TiIr2O7 in P2/m
functional: r²SCAN+rVV10
largest atom-resolved magnetic moment: 0.75 μB
μ_0M: 0.05 T
unsigned degree of spin polarisation at E_F: 5 %
energy of the lowest non-ferromagnetic order relative to the ferromagnetic state: -7 meV per magnetic atom

BiCuNi₂O₆ in #65
functional: r²SCAN+U+rVV10
largest atom-resolved magnetic moment: 1.64 μB
μ_0M: 0.00 T
energy of the lowest non-ferromagnetic order relative to the ferromagnetic state: -28 meV per magnetic atom